Fe substituting for Ge in A15 Mo3Ge (Pm-3n) (1 in 8) was studied in LDA (remark: doubtful: the run may have ended in a false, metastable or unconverged electronic or spin state), where its density of states N(E) averaged over approximately E_F ± 0.4 eV equals 0.616 states/eV per atom, its total spin moment m_s of the cell equals 0.000 Bohr magnetons and its largest single-site spin moment (m_max) equals 0.000 Bohr magnetons.
Within PBEsol, the (100) surface of Ca₂Pd₆Sb (C2/m, No. 12) (film thickness 4.7 Å) (remark: doubtful) is found to have a density of states N(E) averaged over approximately E_F ± 0.2 eV of 0.459 states/eV per atom.